* WTeSe in P63mc, (10-15) surface: r2SCAN+rVV10 (remark: may be polar) surface energy 0.76 J m-2
* wurtz-stannite Ag<sub>2</sub>CdS<sub>4</sub>Si: DFT-r2SCAN bulk elastic modulus 61 GPa
* La6Ge6V5S22 in P-1: r2SCAN+rVV10 E<sub>form</sub> -1.43 eV per atom
* orthorhombic Ge<sub>2</sub>LiN<sub>3</sub> in Cmc2<sub>1</sub>: DFT-r2SCAN elastic shear modulus 95 GPa, E-modulus 230 GPa
* orthorhombic B<sub>4</sub>Mo<sub>4</sub>Tl in Immm: DFT-r2SCAN volume 12.1 Å³/atom
* hexagonal BeSiSr(10-13) surface in P6<sub>3</sub>/mmc: DFT-r2SCAN surface energy 1.07 J m-2
* monoclinic Bi<sub>2</sub>O<sub>12</sub>Rb<sub>3</sub>V<sub>3</sub> in C2/c: derived from HSE06, and from the study of self-trapping (r2SCAN, with the carrier's self-interaction removed), with any spin-orbit correction computed band gap (including any spin-orbit correction) minus the self-trapped electron level depth 2.07 eV
* Tb2Fe2NiSi5 in Ibam, (121) surface: DFT-r2SCAN work function φ 3.26 eV